[r2SCAN] Ca₂Be₇N₆ (R3): volume = 8.7 Å³/atom